Computed values

A (100)-oriented surface of HfPdCuSi2 (space group I-4m2) (7.5 Å film) was studied in HSE12s, where its electronic density of states near the Fermi level (within about 0.2 eV) equals 0.272 states/eV per atom.
S substituting for Se in a sheet of ScAgP2Se6 (1 in 18) was studied in r2SCAN meta-GGA, where its unit-cell parameter a equals 6.481 angstrom, its thickness between the outermost atoms equals 3.556 angstrom, its avg. dopant–NN distance equals 2.028 angstrom and its relative variation of the area per atom equals -0.488 %.
Within SevenNet-l3i5 (machine-learned potential), In_Ga in Ba4SrGaAl5 (space group P-6m2) (1 in 4) is found to have a substitution energy of -0.38 eV.
Within r2SCAN meta-GGA, Zn substituting for Ga in PdGaAl (space group I4mm) (1 in 9) is found to have a unit-cell parameter a of 3.324 angstrom, a lattice parameter c of 8.071 angstrom, an avg. dopant–NN distance (10 neighbors) of 2.704 angstrom and a ΔV/V (per-atom volumes) of -0.758 %.
Rh8PbGe5Si2 (space group P1) (middle pair) was studied in PET-MAD-S 1.6 (machine-learned potential) (remark: doubtful: the cells may differ in a second way, such as a distortion that only some of them made, so their differences needn't come from the stated change), where its pair interaction energy E_int (negative values indicate attraction) equals 0.241 eV.
Within r²SCAN+D4, a (11-20)-oriented surface of sodium hydrosulfide (space group R3m) (19.9 Å film) is found to have a conduction band minimum below the vacuum level of 1.76 eV.
Within r²SCAN+D3(BJ)-ATM, neutral Ga_As (site 3 of 3) in ordered In0.75Ga0.25P0.5As0.5 (space group P-4m2) (32-atom cell) (remark: doubtful: the moment doesn't fit the electron count, so bands are partly filled on this k-mesh) is found to have a theoretical occupied-unoccupied gap of 0.000 eV.
Sr2BiF2 (space group I4/mmm) was studied in r²SCAN+SOC, where its formation energy per atom equals -2.97 eV/atom.
Within vdW-DF-cx, a (111) film of Ti3Ga (about 9 Å thick, with Au for the outermost Ga) is found to have a net spin moment of 0.14 μ_B/atom.
Cs2TcCl4I2 (space group I4/mmm) was studied in rev-vdW-DF2, where its electronic density of states near the Fermi level (within about 0.4 eV) equals 0.869 states/eV per atom.
Within BEEF-vdW, a (10-11)-oriented surface of Pt6Ga8Ge (space group R-3) (11.8 Å film) is found to have an electronic density of states near the Fermi level (within about 0.2 eV) of 0.340 states/eV per atom.
Ba2MgAsSb (space group Cmc21) was studied in DFT (PBEsol), where its harmonic mean of the directional hole effective masses equals 0.308 mₑ, its arithmetic mean of the Voigt and Reuss shear moduli equals 17.97 GPa, its E_Hill equals 45.58 GPa, its Poisson's ratio (Hill) equals 0.269 and its polycrystalline longitudinal elastic wave velocity vl equals 3.425 km/s.
Tl3ClBr2 (space group P-3m1) was studied in DD-PBE0, where its theoretical Eg equals 3.63 eV.
Neutral Va_Ge (site 1 of 4) in ordered Sn0.5Ge0.5Se (space group Cm) (48-atom cell, from the pure elements) was studied in HSE06 hybrid DFT (remark: doubtful: it includes the strain energy of another functional's geometry), where its E_form equals 0.27 eV.
Within DFT (PBEsol), Sn_Ti in TiAu2 (space group I4/mmm) (11.1% Sn) is found to have an electronic density of states near the Fermi level (within about 0.4 eV) of 0.695 states/eV per atom, a spin polarization near the Fermi level of 16.15 %, a net spin magnetic moment per cell of 2.09 Bohr magnetons and a maximum local spin moment of 0.247 Bohr magnetons.
Be substituting for Si in ZrSiO4 (space group I41/amd) (25% Be) was studied in HSE06 hybrid DFT, where its theoretical largest eigenvalue gap in the neighborhood of the Fermi level equals 4.647 eV, its theoretical occupied-unoccupied gap equals 0.000 eV, its net spin magnetic moment per cell equals 2 Bohr magnetons and its maximum local spin moment equals 0.382 Bohr magnetons. In experiments on undoped ZrSiO4 (body-centred tetragonal, I41/amd), the band gap is 6.5 eV (approximate experimental value).